Simulation summary

Within EAM (force field), Fe2Pt3Ni3 (P4mm) is found to have a lowest optical phonon at the zone centre (negative if imaginary) of 93.34 cm⁻¹. SrPbZr$_{2}$O$_{6}$ (Pmm2) (+1.6% (010) biaxial strain) was studied in MACE-MPA-0 (machine-learned potential), where its energy relative to the unstrained cell equals 5.216 meV/atom and its mean in-plane stress, positive in tension equals 3.276 GPa. CoFe (R$\bar{3}$m) was studied in DFT (r2SCAN), where its density of states within about 0.4 eV of the Fermi level equals 0.962 states/eV per atom and its largest spin moment on one atom equals 2.381 μB. Experiment gives CoFe (Pm-3m) an ordered moment of 2.9 μB (for Fe). Within DFT (PBE), Ba$_{2}$FeI$_{6}$ (Fm$\bar{3}$m) (remark: doubtful: it includes the strain energy of another functional's geometry) is found to have a formation energy of -1.19 eV/atom. PbSiP2 (P3m1) (+1.6% biaxial strain in the (0001) plane) was studied in PBE+D3(BJ), where its lattice constant a equals 3.780 Å, its lattice constant c equals 8.420 Å, its density equals 4.737 g/cm³, its mean distance to the nearest neighbour equals 2.359 Å, its shortest distance from Pb to its first shell of neighbours equals 2.645 Å and its longest distance from Pb to its first shell of neighbours equals 2.645 Å. Within DFT (PBE), Tl3BiSbCl9 (P3m1) is found to have an electron effective mass of 0.97 m_e. Within DFT (PBEsol), Mo$_{3}$Al$_{5}$ (Pmmm) is found to have a density of 5.901 g/cm³, a mean distance to the nearest neighbour of 2.650 Å, a lattice constant a of 3.564 Å, a lattice constant b of 4.130 Å, a lattice constant c of 8.082 Å and a mean distance from the Mo site to its 12 nearest neighbours of 2.779 Å. Within DFT (LDA), ZrSi$_{2}$O$_{6}$ (C222) (biaxially strained by -4.5% in the (100) plane, cell otherwise fixed) is found to have an electron effective mass of 0.65 m_e. Within DFT (PBEsol), CoAgSi$_{2}$ (Pmn2$_{1}$) is found to have a longest distance from Ag to its first shell of neighbours of 2.989 Å. ordered In$_{0.375}$Ga$_{0.25}$Al$_{0.375}$N (Pm) was studied in AM05, where its calculated smallest direct gap equals 1.088 eV. Within DFT (PBE), Li2Ag2Sn2Sb3As (Fmm2) (-1.6% biaxial strain in the (100) plane) is found to have a lattice constant a of 9.400 Å, a lattice constant b of 9.268 Å, a lattice constant c of 12.28 Å, a density of 5.631 g/cm³, a mean distance to the nearest neighbour of 2.708 Å and a shortest distance from Li to its first shell of neighbours of 2.752 Å. TaTi$_{3}$Si$_{3}$Ge (Pmm2) (+1.2% (001) biaxial strain) was studied in DFT (PBEsol), where its volume equals 15.0 Å³/atom. Within DFT (LDA), Pb$_{3}$SO$_{6}$ (Cmcm) is found to have a calculated smallest direct gap of 2.663 eV. Within DFT (PBE), InGaMgO$_{4}$ (R3m) (+1.5% (0001) biaxial strain) is found to have a calculated smallest direct gap of 2.177 eV. ZrRuPBr (Pmm2) was studied in optB88-vdW (remark: doubtful), where its density of states within about 0.2 eV of the Fermi level equals 0.284 states/eV per atom. HAsTe$_{3}$ (R$\bar{3}$) (at p = 0.5 GPa) was studied in vdW-DF, where its density of states within about 0.2 eV of the Fermi level equals 0.587 states/eV per atom.